First-principles data

| crystal | space group | theory | result |
|---|---|---|---|
| C12H10O16Tb2 | P-1, no. 2 | r2SCAN+rVV10 | mean Bader charge (Tb) 2.35 e; mean Bader charge (H) 0.53 e; mean Bader charge (C) 0.87 e; mean Bader charge (O) -1.28 e |
| CaAg4Sb2 | R-3m, no. 166 | r2SCAN | mean Bader charge (Ca) 1.42 e; mean Bader charge (Ag) -0.03 e; mean Bader charge (Sb) -0.64 e |
| Ba2SrCu2HgO6 | P4/mmm, no. 123 | r2SCAN+U | mean Bader charge (Ba) 1.55 e; mean Bader charge (Sr) 1.58 e; mean Bader charge (Cu) 1.05 e; mean Bader charge (Hg) 0.67 e; mean Bader charge (O) -1.24 e |
| Ta2W4Mo | R-3m | r2SCAN | mean Bader charge (Ta) 0.74 e; mean Bader charge (W) -0.29 e; mean Bader charge (Mo) -0.30 e |